Calculated properties

We ran r2SCAN+rVV10 on Mg/Zr co-substituted AlN in the layered hexagonal phase, kept flat, with cation-site fractions of 16.7% and 16.7%, respectively (clamped to the wurtzite phase's (0001) plane at -3% biaxial strain, one quasi-random Al32Mg8Zr8N48 cell) and found that its effective coordination number of Al is 3.2, its mean bond length of Al is 1.787 Å, its effective coordination number of Mg is 3.4, its mean bond length of Mg is 1.930 Å, its effective coordination number of Zr is 3.9 and its mean bond length of Zr is 2.005 Å.
When Ni randomly substituted for Si in dinickel silicide (Ni2Si) (Pnma, no. 62) (12.0 per 100 lattice sites, or 36% of the Si sites, begun with parallel moments) is calculated with PBEsol (remark: a cell changed shape, which a film might not allow), the density is 8.31 g/cm³ and the volume change from the perfect crystal with as many sites (uncertain by 0.5 points or more) is -1.5 %.
When BAs (F-43m) with Sn on 1.56% of the B sites (5.7×10²⁰ cm⁻³) (periodic array of neutral dopants, at the undoped r2SCAN lattice, no spin-orbit coupling) is calculated with LAK on r2SCAN geometries (remark: the same calculation in HSE06 missed its lab check), the calculated change in the band gap (undoped host with as many electrons in jellium) is -0.004 eV, the optical effective mass (undoped host with as many electrons in jellium) is 0.335 m_e and the unscreened plasma energy (undoped host with as many electrons in jellium) is 1.53 eV.
When a •In≡As2O dangling bond with an added Cl, near the Al2O3/InAs(001) interface with In termination (0.5 Å into the InAs from interface 2, the lower cation-terminated (001) face of InAs against Al2O3) is calculated with r2SCAN (remark: one site in one model; a nearby site is lower; a lower state of another sort isn't counted; the site was built around H, so may be tight; a lower structure may be missing; includes a wider rearrangement of the stack; not checked against measurements), the passivation reaction energy (negative if exothermic) exchanging atoms with Cl2 molecules (Fermi level at mid-gap of InAs) is -0.66 eV and the passivation reaction energy (negative if exothermic) from HCl, releasing 1/2 H2 (Fermi level at mid-gap of InAs) is 0.31 eV.
When gaseous RuCpEt(CO)2 (name: dicarbonyl(cyclopentadienyl)(ethyl)ruthenium) is calculated with G0W0@ωB97X-D3(BJ)//ωB97X-D3(BJ) (remark: not checked against measurements), the binding energy of occupied level 19 (counted from the highest, with levels of like energy grouped) is 19.5 eV, the binding energy of occupied level 20 (counted from the highest, with levels of like energy grouped) is 23.2 eV, the binding energy of occupied level 21 (counted from the highest, with levels of like energy grouped) is 27.5 eV and the binding energy of occupied level 22 (counted from the highest, with levels of like energy grouped) is 34.1 eV.
We ran PBE0-D3(BJ)//ωB97X-D3(BJ) on the gas-phase reaction HfCp2Cl2 + Si(NH2)4 → Hf(NH2)Cp2Cl + SiCl(NH2)3 (second reactant: a molecular model of an amino group; surface modeled: silicon nitride) (remark: not checked against measurements; part of the path wasn't followed, so the barrier may be higher) and found that its activation enthalpy at 298 K (from separated reactants, singlet path) is 83.1 kJ/mol.
When the aqueous cleavage of the Si-O bond of SiF3-OAl(OH)3⁻ (a cluster model of a silicate of Al) by water (helped by H3PO4) (3 further explicit waters, etchant at 1 mol/L, associative path) is calculated with ωB97M-V/SMD//B3LYP-D4 (remark: this method missed its lab check; the vibrations don't confirm a saddle; includes the metal's uptake of water; the metal may hold too few waters; forms with a further bridge, which can be much lower, were left out), the electronic energy of the fifth transition state relative to the separated reactants (Si-O breaks) is -62.6 kJ/mol.
When the reaction GaCl3(g) → GaCl2* + Cl* (dissociative adsorption; GaCl2 goes to the As atom and Cl to the Ga atom) at two bonded surface atoms (bare Ga and bare As) on clean GaAs(110) (1.35 nm² cell) is calculated with r2SCAN+rVV10 (remark: this method missed its lab check on barriers), the activation barrier (from the adsorbed state) is 0.82 eV, the transition-state energy (relative to the separated reactants) is -1.45 eV and the reverse barrier is 0.30 eV.
We ran r2SCAN on interstitial H in amorphous In2O3 (in cells of 150 atoms) (charge +1, as a hydroxyl whose O is bonded to In at 2.14 Å, In at 2.17 Å, In at 2.45 Å, with the next O 1.67 Å from H) (remark: a learned potential made the glass; this method's wavenumbers just missed their lab check) and found that its harmonic O-H stretch wavenumber is 3159 cm-1, its O-H bond length is 0.991 Å and its Bader charge of H is 0.61 e.
When the gas-phase reaction Co(Me-amd)2 → Co(Me-amd) + Me-amd (Me-amd: N,N'-dimethylacetamidinate) is calculated with a collision-limit estimate on PBE0-D3(BJ) with Lindemann falloff (remark: not checked against measurements; a ground state's spin is unsure), the log10 of an upper bound on the rate constant in s⁻¹ (300 °C, in 100 Pa of N2) is -15.8.
We ran PBEsol ΔSCF on r2SCAN+rVV10 geometries on an O atom (in C7H9O3Ru; bonded to 2 O) of the adsorbed product of the step O-Ru(EtCp)* + O3 → O-Ru(EtCpO3)* (earlier: Ru(EtCp)(dmpd) binds at O-H and loses dmpd as Hdmpd; dmpd = 2,4-dimethylpentadienyl) on hydroxylated α-cristobalite SiO2(101) (single silanols, 4.9 OH/nm²) (coverage 0.61 per nm²) (remark: not checked against measurements; the product may have lower forms; less sure, as electrons probably drifted into a level that the hole pulls down) and found that its core-level O 1s binding-energy shift (relative to O bonded to 2 O in gaseous O3) is -7.07 eV.
We ran PBEsol ΔSCF on r2SCAN+rVV10 geometries on a Ru atom (bonded to 6 C, and to 4 Mo of the surface) of intact adsorbed RuCp2 on clean (110) surface of molybdenum (coverage 0.89 per nm²) (remark: not checked against measurements; partly dissociated, with a bond stretched by over 18%; less sure for a transition metal in a compound) and found that its core-level Ru 3d5/2 binding-energy shift (relative to Ru bonded to 10 C in gaseous RuCp2, after adding the adsorbate-free surface's work function) is -1.22 eV.